DFT results

compound; system; functional; remark; log10 k_fwd (k_fwd in s⁻¹, adsorbed reactant) at 250 °C
a-HfO2 slab with 6.7 surface OH per nm²; "reaction [C4H9S]* + HfCp2Me2 → Me* + [C4H9S]Hf(C5H5)2Me (HfCp2Me2 = bis(cyclopentadienyl)dimethylhafnium) at a full inhibitor layer of butanethiol (bound by BuSH + OH* → C4H9S* + H2O; 3.3 per nm²), less one molecule per cell,, 1.19 nm² cell, gas at 10 Pa"; transition-state theory on HSE06-D3(BJ)//r2SCAN+rVV10; "not checked against measurements; an unconfirmed saddle; one patch of a glass that a learned potential made; with estimated vibrations"; 0.4